First-principles data

At the HSE06 on r2SCAN geometries level, a Zn atom (bonded to 3 O; to 4 O without the defect; 2.28 Å from the defect) at an O vacancy with one H 2.8 Å away (charge -1; as H on metal; the missing O was bonded to 1 Ga and 2 Zn; the metals nearest to the vacant site are Zn at 1.5 Å, Ga at 1.6 Å, Zn at 1.9 Å, Zn at 3.2 Å and Zn at 3.5 Å) in amorphous Ga-Zn-O with Ga:Zn = 1:5 (remark: such values missed their lab check; a learned potential made the glass; metals trap two of the electrons, and in HSE06 such forms are almost never as stable as charge +1) shows a ⁶⁷Zn NQCC (C_Q) of 46.5 MHz. According to LAK on r2SCAN geometries, a Zn atom (with a share of the trapped electrons; neighbours O at 1.94 and 1.99 Å; nearest metal Zn at 2.38 Å; 1.77 Å from the defect) at an O vacancy (charge 0; the missing O was bonded to 4 Zn; nearest metals Zn at 1.8 Å, Zn at 1.8 Å, Zn at 1.9 Å, Zn at 3.0 Å and Ga at 3.3 Å) in amorphous Ga-Zn-O with Ga:Zn = 1:1 (remark: such values missed their lab check; a learned potential made the glass) has a ⁶⁷Zn NQCC (C_Q) of 42.8 MHz and a quadrupolar asymmetry parameter ηQ of 0.59. According to LAK on r2SCAN geometries, a Zn atom (bonded to 4 O; 3.19 Å from the defect) at two interstitial H from a split H2 (charge 0; as one H on metal and a hydroxyl; the metals nearest to either H are Zn at 1.6 Å, Zn at 2.4 Å, Zn at 2.5 Å, In at 2.6 Å and In at 2.7 Å) in amorphous In-Zn oxide (In:Zn = 1:5) (remark: such values missed their lab check; a learned potential made the glass; includes a lasting rearrangement of the glass) has a ⁶⁷Zn NQCC (C_Q) of -27.1 MHz. According to HSE06 on r2SCAN geometries, a Zn atom (neighbours O at 1.99, 2.00 and 2.02 Å; H at 1.55 Å; nearest metal Zn at 2.93 Å; 1.55 Å from the defect) at interstitial H (charge -1; as H on metal; nearest metals Zn at 1.5 Å, Zn at 1.8 Å, Zn at 2.1 Å, Zn at 2.7 Å and Zn at 3.1 Å) in amorphous In-Zn-O with In:Zn = 1:3 (remark: such values missed their lab check; a learned potential made the glass; usually not the lowest form at this charge) has a ⁶⁷Zn NQCC (C_Q) of -16.5 MHz and a quadrupolar asymmetry parameter ηQ of 0.61.